Simulation summary

| formula | symmetry | theory | result |
|---|---|---|---|
| Mg4CuAu2 | R-3m | r2SCAN meta-GGA | average Bader charge of Mg 1.56 e; average Bader charge of Cu -0.89 e; average Bader charge of Au -2.67 e |
| In8La2Ni | No. 123 | r2SCAN meta-GGA | average Bader charge of La 1.22 e; average Bader charge of Ni -0.50 e; average Bader charge of In -0.24 e |
| C10H18N8S2 | No. 15 | r2SCAN+rVV10 | average Bader charge of C 0.22 e; average Bader charge of H 0.05 e; average Bader charge of N -0.45 e; average Bader charge of S 0.22 e |
| BiCs2Sb2 | No. 69 | r2SCAN+rVV10 | average Bader charge of Cs 0.72 e; average Bader charge of Bi -0.40 e; average Bader charge of Sb -0.52 e |